Calculated properties

interstitial B at the Σ3 (111)[1-10] symmetric tilt grain boundary in fluorite NiSi2 (one solute atom per 0.88 nm²) was studied in r2SCAN meta-GGA (remark: not checked against measurements), where its segregation energy from an interstitial site in bulk NiSi2 (negative if bound) (most stable site) equals -3.49 eV.